Calculated properties

According to r2SCAN ΔSCF, the metal atom (of those within 4 Å) whose 1s level changes most at an O vacancy (charge +2) in amorphous In-Ga oxide (In:Ga = 1:1) (remark: not checked against measurements; a learned potential made the glass; some sites include a lasting rearrangement of the glass) has a 1-sigma scatter of the Ga 2p core-electron binding energy shift (ΔCEBE) across 11 sites where the atom concerned is gallium of 0.47 eV. According to LAK ΔSCF on r2SCAN geometries, the nearest metal to an H on metal at an O vacancy holding two H (charge +2) in amorphous In-Ga-Zn-O (In:Ga:Zn = 1:2:1) (remark: not checked against measurements; a learned potential made the glass; some sites include a lasting rearrangement of the glass) has a 1-sigma scatter of the Ga 2p core-electron binding energy shift (ΔCEBE) across 4 sites where the atom concerned is gallium of 0.17 eV. According to LAK ΔSCF on r2SCAN geometries, the metal atom (of those within 4 Å) whose 1s level changes most at an O vacancy (charge +2) in amorphous In-Ga oxide (In:Ga = 3:1) (remark: not checked against measurements; a learned potential made the glass; some sites aren't minima in HSE06; some sites include a lasting rearrangement of the glass) has a 1-sigma scatter of the Ga 2p core-electron binding energy shift (ΔCEBE) across 8 sites where the atom concerned is gallium of 0.36 eV and a 1-sigma scatter of the In 3d core-electron binding energy shift (ΔCEBE) across 27 sites where the atom concerned is indium of 0.26 eV. At the r2SCAN ΔSCF level, the nearest metal to an H on metal at interstitial H (charge -1) in indium gallium oxide (amorphous, 1 In per 5 Ga) (remark: not checked against measurements; a learned potential made the glass; some sites include a lasting rearrangement of the glass; most sites probably have a lower form) shows a 1-sigma scatter of the Ga 2p core-electron binding energy shift (ΔCEBE) across 29 sites where the atom concerned is gallium of 0.24 eV.